Ni4Pt4Cu (No. 139) / DFT-r2SCAN / resistivity–mean free path product along the worst axis: 9.14 ×10⁻¹⁶ Ω m² / degree of spin polarization of the current: 49 %
Zr2Ni3CuAl2 (No. 156) / DFT-r2SCAN / resistivity–mean free path product along the worst axis: 40.8 ×10⁻¹⁶ Ω m²